compound & symmetry & system & theory & remark & E$_{surf}$ [J/m2] \\
\hline
Pt$_2$LaGe & Pnma & (100) facet, 11.4 Å thick layer & r2SCAN+SOC & doubtful: it includes the strain energy of another functional's geometry & 1.41 \\
NaPSe$_3$ & P$\bar{1}$ & (100) facet, 5.9 Å thick layer & DFT-r2SCAN & - & 0.13 \\
CuLuO$_2$ & R$\bar{3}$m & (11$\bar{2}$0) facet, 5.1 Å thick layer & DFT-HSE06 & - & 1.20 \\
barium chromate & I4$_1$/amd & (110) facet, 5.6 Å thick layer & DFT-HSE06 & - & 0.32 \\
ZnAu$_2$Hf & Fm$\bar{3}$m & (110) facet, 6.9 Å thick layer & DFT-r2SCAN & - & 1.43 \\
TiNbSb & P4/nmm & (100) surface, 8.8 Å film & vdW-DF3-opt2 & doubtful: it includes the strain energy of another functional's geometry & 1.90 \\
Ru$_7$Nb$_6$Ta & C2/m & (110) facet, 8.5 Å thick layer & PET-OMat-S (machine-learned potential) & - & 2.41 \\
Tl$_2$PdF$_6$ & P$\bar{3}$m1 & (10$\bar{1}$1) facet, 10.4 Å thick layer & SevenNet-l3i5 (machine-learned potential) & - & 0.12 \\
Sr3SiCl2 & Immm & (010) surface, 13.2 Å film & TM & doubtful: it includes the strain energy of another functional's geometry & 0.27 \\
RhIr$_2$ & P$\bar{3}$m1 & (0001) facet, 6.6 Å thick layer & HSEsol & doubtful: it includes the strain energy of another functional's geometry & 2.82 \\
Pt$_2$Mg$_3$Ba$_2$ & C2/m & (110) facet, 8.0 Å thick layer & DFT-r2SCAN & - & 0.76 \\
NbTa$_6$ & R$\bar{3}$ & (10$\bar{1}$0) facet, 10.6 Å thick layer & r2SCAN+SOC & doubtful: it includes the strain energy of another functional's geometry & 2.68 \\
barium iridate & P6$_3$mc & (10$\bar{1}$0) facet, 4.9 Å thick layer & DFT-HSE06 & doubtful: it includes the strain energy of another functional's geometry & 0.46 \\
MgPd2Ga & Fm-3m & (110) surface, 6.5 Å film & r2SCAN-L & doubtful: it includes the strain energy of another functional's geometry & 1.00 \\
Mo$_2$WNb$_3$ & Cm & (010) facet, 9.6 Å thick layer & DFT-PBEsol & - & 3.47 \\
HgAs$_2$ & P$\bar{3}$m1 & (11$\bar{2}$0) facet, 9.2 Å thick layer & optB88-vdW & doubtful: it includes the strain energy of another functional's geometry & 0.48 \\
AlIn$_2$N$_3$ & I$\bar{4}$m2 & (100) facet, 6.7 Å thick layer & DFT-r2SCAN & - & 1.72 \\
NbScP & Pnma & (010) facet, 3.5 Å thick layer & DFT-PBEsol & - & 2.07 \\
CuYBC & P4/nmm & (100) facet, 3.5 Å thick layer & DFT-PBEsol & - & 1.99 \\
InSn2 & I4/mmm & (001) surface, 14.7 Å film & WC & - & 0.51 \\
PtNi$_2$F$_8$ & C2/m & (110) facet, 10.8 Å thick layer & DFT-HSE06 & not the ground state & 0.91 \\
Nb4Ru5Zn & P4/mmm & (110) surface, 8.9 Å film & DFT-r2SCAN & - & 2.07 \\
HgCd$_2$S$_3$ & Cmc2$_1$ & (010) facet, 3.6 Å thick layer & DFT-r2SCAN & - & 0.28 \\
Zn$_4$Ca$_5$Sr & P4/mmm & (110) facet, 10.4 Å thick layer & BEEF-vdW & doubtful: it includes the strain energy of another functional's geometry & 0.58 \\